First-principles data

Li₂GdAlNb₂₀O₃₂ (P1) / HSE06 hybrid DFT / theoretical band gap 1.12 eV
Ga₃AlSbAs₃ (Pmm2) / HSE06 hybrid DFT / theoretical band gap 1.08 eV
Sr₂WO₅ (Pnma) / HSE06 hybrid DFT / net moment 0.00 μB per atom
Nb₃C₂HS (P3̄m1) / r2SCAN meta-GGA / density 6.46 g/cm³ / energy above competing phases 75 meV/atom / cohesive energy 6.39 eV/atom / states at Fermi level 0.51 per eV per atom
Ti₁₃Sn₈N₇ (R3̄m) / r2SCAN, harmonic / lowest optical phonon at Γ (negative if imaginary) by r2SCAN 22 cm⁻¹ / highest phonon at Γ without the LO shift by r2SCAN 571 cm⁻¹ / lowest phonon among the waves that double the cell (negative if imaginary) by r2SCAN 12 cm⁻¹ / most imaginary phonon (negative, or 0 if there is none) by r2SCAN 0 cm⁻¹ / top of the phonon spectrum by r2SCAN 571 cm⁻¹ / mean phonon frequency by r2SCAN 265 cm⁻¹
kieserite-type MgSeO₄·H₂O / DFT (PBEsol) / density 3.18 g/cm³ / energy above competing phases -23 meV/atom
B2 MgAg (Pm-3m), face: (1 0 0), rich: Ag / r2SCAN meta-GGA / surface energy of the lowest termination of (100) where Ag is richest 1.03 J/m² / work function of the lowest termination of (100) where Ag is richest 3.41 eV
Zr₂₁Si₆C₆N₂₂ (P3̄m1), compare: mixture / LDA against the same mixture relaxed again / energy in LDA above the mixture of its competing phases 13 meV per atom
Ta5Zn (P4/mmm), (001) surface / r2SCAN meta-GGA (remark: on the Ta side of (001), with the saddle 0.55 eV below the gas) / barrier to splitting gaseous H2O in r2SCAN 0.00 eV
GdCuGe₂₄Si₃₂P₅H (P1) / r2SCAN meta-GGA / energy of formation 0.01 eV per atom
CsLaTe2 (Cmcm), (010) surface / r2SCAN+rVV10 / ionization potential 3.06 eV
CaPdBi (Pnma) / r2SCAN meta-GGA / bulk modulus 66 GPa
Zn15Hf16RuO48 (P1) / HSE06 hybrid DFT / net moment 0.00 μB per atom
Li₃Ca₂AlAs₂Se₂ (P2/m) / r2SCAN+rVV10 / shear modulus 37 GPa / Young's modulus 89 GPa
ZnInAsTe (Pmn2₁), (010)-oriented surface / r2SCAN+rVV10 / surface energy 0.41 J/m²
Mg₄Sc₃Sb₂N₉ (C2/m) / r2SCAN+rVV10 / density 5.13 g/cm³ / energy above competing phases 49 meV/atom / cohesive energy 4.92 eV/atom